DFT results

* near-interface O vacancy in Al$_2$O$_3$/GaN(0001), 1.1 Å into the amorphous Al2O3 from interface 2, the N face, (000-1), of GaN against Al2O3, total charge +2, reaction: among the atoms of H in the O vacancy + H on a nearby anion, a step that breaks N-H, Al-H, Al-O, Al-H and Al-O and forms N-Al, Al-H, Al-H and O-H: r2SCAN meta-GGA (remark: one path at one site in one model; not checked against measurements) reaction energy (final less initial state) -0.15 eV
* an O dangling bond (backed by one Si) near the interface of SiO2 on Si0.5Ge0.5(001) strained to Si, 5.3 Å into the amorphous SiO2 from interface 1, total charge 0, reaction: O-H + H′2 → O-H′ + HH′: r²SCAN+rVV10 (remark: one path at one site in one model; the reactants have a lower arrangement; the products have a lower arrangement; the same calculation in HSE06 missed its lab check) reaction energy (final less initial state) -0.06 eV
* near-interface Si dangling-bond defect backed by one Si and two O in SiO$_2$ on Si(110), 1.4 Å into the amorphous SiO2 from interface 1, total charge 0, reaction: Si-H + NH3 → Si-NH2 + H2: HSE06 hybrid DFT (remark: one path at one site in one model; an end point may not be fully relaxed; the path dips below its start; not checked against measurements) reaction energy (final less initial state) -1.18 eV
* V_O near the a-HfO$_2$/a-In$_3$GaZn$_2$O$_8$ interface, 0.8 Å into the amorphous HfO2 from interface 1, total charge +2, reaction: H in the O vacancy + H on a nearby anion → the vacancy + H2: HSE06 hybrid DFT (remark: one path at one site in one model; the vacancy has moved by the end; may include a change elsewhere in the stack; the reactants have a lower arrangement; not checked against measurements) reaction energy (final less initial state) -0.83 eV
* Ga DB backed by three N atoms near the interface of SiO$_2$ with the polar faces of GaN, 0.7 Å into the GaN from interface 1, the Ga face, (0001), of GaN against SiO2, total charge 0, reaction: among the atoms of Ga-H + HF, a step that breaks Ga-O and F-H and forms Ga-F and H-H: r2SCAN meta-GGA (remark: one path at one site in one model; the H2 is bound to the site; an end point may not be fully relaxed; the path dips below its end; not checked against measurements) reaction energy (final less initial state) -0.66 eV
* missing O atom near the interface of a Si$_4$O$_5$N$_2$ film on Si(001), 0.8 Å into the amorphous Si4O5N2 from interface 1, total charge 0, reaction: among the atoms of Si-Si + HF, a step that breaks F-H and forms Si-F and Si-H: r2SCAN meta-GGA (remark: one path at one site in one model; an end point may not be fully relaxed; may include a change elsewhere in the stack; the path dips below its end; the products have a lower arrangement; not checked against measurements) reaction energy (final less initial state) -2.98 eV
* DB_As (back bonds to two Ga) near the interface between Al$_2$O$_3$ and (001)-oriented GaAs with As termination, 0.7 Å into the GaAs from interface 1, the upper As-terminated (001) face of GaAs against Al2O3, total charge 0, reaction: As-H + H′2 → As-H′ + HH′: HSE06 hybrid DFT (remark: one path at one site in one model; an end point may not be fully relaxed; the path dips below its start; not checked against measurements) reaction energy (final less initial state) -0.02 eV
* a Ge dangling bond (backed by three Ge) near the interface of GeO2 on Ge(001), 1.5 Å into the Ge from interface 2, total charge 0, reaction: Ge• + HCl → Ge-Cl + H: r²SCAN+rVV10 (remark: one path at one site in one model; the released atom ends up bonded, not free; an end point may not be fully relaxed; the path dips below its start; the reactants have a lower arrangement; not checked against measurements) reaction energy (final less initial state) 0.01 eV
* an O vacancy near the interface of amorphous HfO2 on amorphous SiO2 (model 2), 1.8 Å into the amorphous HfO2 from interface 1, total charge 0, reaction: among the atoms of the O vacancy + H2, a step that breaks Hf-O, Hf-O, Hf-H, Hf-H, Hf-O and Hf-O and forms Hf-H, Hf-H, Hf-O and Hf-H: HSE06 hybrid DFT (remark: one path at one site in one model; not checked against measurements) reaction energy (final less initial state) -0.79 eV
* threefold-coordinated Si atom with one dangling bond and three C neighbours, near the interface between Al$_2$O$_3$ and 4H-SiC(0001), 0.9 Å into the 4H-SiC from interface 1, the Si face, (0001), of 4H-SiC against Al2O3, total charge -1, reaction: among the atoms of Si-H + H in a bond of the channel, a step that breaks C-H, Si-H, O-Al and Al-O and forms Si-C, Si-H, O-Al, Al-O, Al-H, Al-O, O-Al and Al-H: HISS (remark: one path at one site in one model; not checked against measurements) reaction energy (final less initial state) -2.60 eV
* near-interface V_O for SiO$_2$ on the polar c-plane faces of 4H-SiC, 2.6 Å into the amorphous SiO2 from interface 2, the C face, (000-1), of 4H-SiC against SiO2, total charge 0, reaction: Si-Si + H2O → Si-OH + H-Si: r²SCAN+rVV10 (remark: one path at one site in one model; the reactants have a lower arrangement; not checked against measurements) reaction energy (final less initial state) -1.96 eV
* pristine Si-O bond near the interface of HfO$_2$/SiO$_2$ on Si-lattice-strained Si$_{0.75}$Ge$_{0.25}$(001), 0.5 Å into the amorphous SiO2 from interface 1, the upper (001) face of Si0.75Ge0.25 against SiO2, total charge 0, reaction: Si-O + H2O → Si-OH + H-O: HSE06 hybrid DFT (remark: one path at one site in one model; the molecule starts bonded to another atom; may include a change elsewhere in the stack; the end differs between HSE06 and r2SCAN; not checked against measurements) reaction energy (final less initial state) 1.71 eV
* Ge dangling bond with mixed back-bonding (two Si, one Ge) near SiO$_2$-covered relaxed Si$_{0.25}$Ge$_{0.75}$(001), 0.9 Å into the Si0.25Ge0.75 from interface 1, total charge 0, reaction: Ge-H + H2O → Ge-OH + H2: HISS (remark: one path at one site in one model; the reactants have a lower arrangement; the products have a lower arrangement; not checked against measurements) reaction energy (final less initial state) 0.95 eV
* an N dangling bond (backed by three Ga) near the interface of Al2SiO5 on GaN(0001), 1.1 Å into the GaN from interface 2, the N face, (000-1), of GaN against Al2SiO5, total charge +1, reaction: among the atoms of N-H + H on an anion, a step that breaks N-H and O-H and forms N-H and O-H: HSE06 hybrid DFT (remark: one path at one site in one model; the reactants have a lower arrangement; not checked against measurements) reaction energy (final less initial state) 0.00 eV
* regular Si-O bond near the interface of HfSiO$_4$ on Si(001), 0.1 Å into the Si from interface 1, the upper (001) face of Si against HfSiO4, total charge 0, reaction: among the atoms of Si-O + H2O, a step that breaks O-H and forms Si-O and O-H: HISS (remark: one path at one site in one model; not checked against measurements) reaction energy (final less initial state) 1.26 eV
* an As dangling bond (backed by one Al, one Ga and one In) near the interface of Al2O3 on As-terminated In0.5Ga0.5As(001), 1.0 Å into the In0.5Ga0.5As from interface 2, the lower As-terminated (001) face of In0.5Ga0.5As against Al2O3, total charge 0, reaction: As• + H2O → As-OH + H: LC-ωPBE (remark: one path at one site in one model; the dangling bond's spin starts on another atom; the released atom ends up bonded, not free; an end point may not be fully relaxed; the path dips below its start; not checked against measurements) reaction energy (final less initial state) 0.74 eV